First-principles data

We ran rev-vdW-DF2 on a parallel bilayer of PtSe2 on HfSe2 midway between AbC AbC and AbC BcA stacking (anion positions in capital letters, lowest plane first, strained to remove the lattice mismatch) (remark: not checked against measurements) and found that its electrostatic potential difference (vacuum above minus vacuum below) is -23.2 mV.
When the reaction Ta(CH3)2(NH)Cl2* + H* → Ta(CH3)(NH)Cl2* + CH4* on N-terminated ε-TaN(10-11) is calculated with harmonic transition-state theory on optB88-vdW//rev-vdW-DF2 (remark: the same calculation in rev-vdW-DF2 missed its lab check on barriers; a lower path, on which other bonds change too, may exist; a reactant or product has no intact minimum), the common logarithm of the rate constant of the back reaction in s⁻¹ per site, at 300 °C and unit coverages is -9.7.
When a Cl atom (bonded to W, and to Si of the surface; one of 2 alike) of intact adsorbed WOCl4 on clean NiSi(010) surface (indexed in Pnma with b as the shortest axis) (adsorbed at an areal density of 0.89/nm²) is calculated with r2SCAN on r2SCAN+rVV10 geometries (remark: the thin slab distorts; the surface is metastable, as it has a lower form; at best metastable, as a reacted form is lower), the ground-state q_Bader(Cl) is -0.69 e, the Bader charge of Cl with the core hole (hole charge included) is -0.07 e and the increase in the adsorbate's Bader electron population with the core hole (an overestimate of the charge transfer) is 0.58.
We ran r2SCAN+rVV10 on one Kr atom in Si₃₂C₁₆O₄₈H₃₂ supercell representing OSG (SiCOH) with one CH₂ bridge per three oxygen bridges (one cell's bottleneck, 11 Si/3 C/8 O ring, center 0.95 Å from nearest pristine-glass atom, min. contact 2.43 Å (Kr–H)) (remark: not checked against measurements; the glass is a bond-switching model) and found that its permeation barrier (highest point on the lowest-barrier path through the glass, relative to the free gas) is 1.59 eV, its diffusion barrier (highest point on the lowest-barrier path through the glass, relative to the lowest-energy site) is 1.89 eV and its zero-point vibrational energy correction to the permeation barrier height is 0.02 eV.
We ran r²SCAN on an In atom (neighbours O at 2.03, 2.11, 2.15, 2.20 and 2.31 Å; H at 2.35 Å; nearest metal Zn at 2.85 Å; 2.35 Å from the defect) at interstitial H (charge 0; as H on metal; nearest metals Zn at 1.8 Å, Zn at 2.0 Å, In at 2.3 Å, In at 3.0 Å and Zn at 3.1 Å) in a-InZnO (In:Zn = 1:3) (remark: a learned potential made the glass; the structure isn't a minimum in HSE06; this method's Ga and In couplings were 30 to 70% too small in two measured radicals; the isotropic part lacks core polarization; this form is never the stable one in HSE06) and found that its a_iso(¹¹⁵In) is -86.0 MHz, its ¹¹⁵In hyperfine coupling tensor principal component (smallest in magnitude) is -80.0 MHz, its intermediate-magnitude principal value of the ¹¹⁵In hyperfine tensor is -88.0 MHz and its ¹¹⁵In HFCC (largest-magnitude principal component) is -92.0 MHz.
We ran r²SCAN on a (Ga2Al)≡N• dangling bond near the Si₃N₄/polar Al₀.₂₅Ga₀.₇₅N interfaces (1.0 Å into the Al0.25Ga0.75N from interface 2, the N face, (000-1), of Al0.25Ga0.75N against Si3N4, total charge +1, reaction: N-H + H on an anion → bare N + H2) (remark: one path at one site in one model; the bonds that change differ from those named; the end was held apart, and is no minimum; a doubtful saddle; no saddle lies above both ends; more than one step, with one saddle converged; a lower spin state wasn't relaxed; not checked against measurements) and found that its activation energy of the reverse reaction is 0.00 eV.
When wurtzite AlN co-doped with Mg (8.33% of cation sites) and Hf (8.33% of cation sites) (single-domain (0001) epitaxial film, +2% biaxial strain, alloy modeled by one Al₄₀Mg₄Hf₄N₄₈ SQS) is calculated with LDA (remark: not checked against measurements), the piezoelectric stress constant e33 is 2.67 C m⁻², the piezoelectric stress constant e31 is -0.65 C m⁻², the piezoelectric stress constant e15 is -0.21 C m⁻² and the substrate-clamped piezoelectric coefficient (e31,f) is -2.06 C m⁻².
When a Ti atom (bonded to 1 C at 1.99 Å and 5 N at 2.09 to 2.32 Å; bonded to the added C; 2.0 Å into the electrode from the electrode's outer plane) at interstitial C (in the electrode's outer plane) in a stack of TiN(001)/a-HfO₂/TiN(001) stack with 5.2 extra O atoms per nm² is calculated with r2SCAN ΔSCF (remark: atoms' shifts narrowly missed their lab check; one small model of the interface; the stack has a lower, rebuilt form; includes a wider rearrangement of the stack; atoms move off their sites), the Ti 2p3/2 binding energy relative to the Fermi level, calibrated to one measured line is 455.05 eV and the Ti 2p XPS chemical shift from the mean line of the electrode interior in the defect-free stack is 0.00 eV.
We ran r²SCAN on B segregant at the Ta-terminated Mo(110)/WC-type TaN(0001) coincidence interface (interfacial solute density of one atom per 1.05 nm², 15:14 surface cells in coincidence at 0.4°, TaN side strained by 1.4% and -0.7%) (remark: not checked against measurements; an idealized interface, with no sites tried inside the TaN; the host has moments that may be an artifact) and found that its free-surface segregation energy from an interstitial site in bulk Mo (negative if bound), solute on the Mo fracture surface is -1.75 eV.
When O_Te in zinc telluride is calculated with r2SCAN+rVV10 with HSE06 band edges (remark: spin-orbit coupling matters here, and is left out; a charge may not be stable), the (0/-1) defect level above the top of the valence band is 1.73 eV, the (0/-1) defect level below the bottom of the conduction band is 0.59 eV, the (-1/-2) defect level above the top of the valence band is 1.81 eV and the (-1/-2) defect level below the bottom of the conduction band is 0.52 eV.
When N on O's site in amorphous InGaZnO4 (cooled at 270 K/ps) (at an O site originally bonded to Ga at 1.90 Å, Ga at 2.04 Å, In at 2.12 Å, In at 2.30 Å, Fermi level at the conduction band minimum, against ½N2 and ½O2) is calculated with r²SCAN (remark: a learned potential made the glass; not checked against measurements, and a related check on crystals missed; one site in one model), the formation energy in charge state +1 is 5.15 eV and the formation energy in charge state -1 is 4.27 eV.
We ran ωB97X-D3(BJ) on gaseous ScCl2I⁺ (doublet, cation of: dichloroiodoscandium) and found that its shortest center-to-ligand Sc-Cl distance is 2.198 angstrom, its maximum Sc–Cl distance (central atom to ligand) is 2.249 angstrom, its d(Sc–I) is 2.747 angstrom, its angle Cl-Sc-Cl is 122 deg, its min ∠Cl-Sc-I is 77 deg and its largest ∠Cl–Sc–I is 117 deg.